## CeFe2Si2 (space group I4/mmm)
DFT (PBEsol) results
mean atomic volume: 14.8 Å3/atom

## PdGa$_3$ (space group Cmcm, #63)
PET-OMat-S (machine-learned potential) results
Voigt–Reuss–Hill shear modulus: 11.26 GPa
aggregate Young's modulus Y (VRH): 31.49 GPa
Poisson's ratio (Hill): 0.398
polycrystalline longitudinal sound velocity: 3.020 km/s
aggregate shear-wave velocity V$_S$: 1.241 km/s
θ$_D$ from the mean sound velocity: 159.8 K

## RbZnP (space group P6$_3$/mmc, #194)
DFT (PBEsol) results
computed minimum direct band gap: 0.717 eV

## Ag$_5$In (space group P$\bar{6}$2m, #189)
SevenNet-0 (machine-learned potential) results
K$_0$: 86 GPa